Calculated properties

cadmium tin arsenide (CdSnAs2) (R-3m), Zn substituting for Cd, substitution level 1/7 by DFT (PBE) → DOS within ~0.4 eV of E_F 0.504 states/eV per atom
Ge4Te3S, atomically thin sheet by DFT (PBE) → EA 3.42 eV
corundum (alumina), N substituting for O, substitution level 1/24 by MACE-MPA-0 (machine-learned potential) → energy of substitution 4.99 eV
Ge2Sb2S2Te3 (Cm) by DFT (PBEsol) → mean separation ⟨d⟩ between sulfur and its 5 closest neighbors 2.830 Å
SiGe (Pmma), (001) surface, 16.5-Å-thick slab passivated with hydrogen by HSE06@PBE → ionization potential 4.88 eV
Cu2GaAlSe4 (I-4), neutral Se interstitial, 40-atom cell, from the pure elements by optB88-vdW (remark: doubtful: it includes the strain energy of another functional's geometry) → formation enthalpy 3.36 eV
Al2GaP3 (P3m1), (11-20) surface, 5.8 Å thick by DFT (PBEsol) → ionization potential 5.59 eV
sodium hexafluoroarsenate (NaAsF6) (Fm-3m), (001) surface, 12.1 Å thick by DFT (PBEsol) → nearest-neighbor distance averaged over all atoms 1.823 Å, slab thickness between the outermost nuclei 11.78 Å, minimum nearest-neighbour distance 1.734 Å
Ti2Pb2CaSr3O12 (P-4) by DFT (PBE) (remark: doubtful) → direction-averaged hole mass m_h (harmonic mean) 3.048 m_0
In2O3 (C2/m) by r2SCAN+D3(BJ) (remark: doubtful: it includes the strain energy of another functional's geometry) → E_form -1.76 eV atom⁻¹ [measured: In2O3 (cubic, Ia-3): formation enthalpy = -925.79 kJ/mol (298.15 K)]
Al4InYGa4N10 (Pm) by SevenNet-0 (machine-learned potential) → B_0 198 GPa
AlGaInAs3 (P3m1), (11-20) surface, 6.2 Å thick by DFT (PBE) → nearest-neighbor distance averaged over all atoms 2.504 Å, slab thickness between the outermost nuclei 4.921 Å, minimum nearest-neighbour distance 2.453 Å
monoclinic Nb6C5 (C2/m), (110) surface, 9.0 Å film by MACE-MPA-0 (machine-learned potential) → surface energy γ 2.27 J/m^2
T2-MgAl2C2 (P-3m1), (10-11) surface, 7.9 Å film by DFT (PBE) → surface energy γ 1.45 J/m^2
SnSi5C6 (P31m) by DFT (PBE) → B_0 196 GPa
RbCsSiBrI5 (Imm2), (010) surface, 4.0 Å thick by DFT-LDA → computed bandgap 0.88 eV